## Sc3NbN4 (scandium niobium nitride) in P2/c
r²SCAN results
formation energy from the elements: -2.0 eV per atom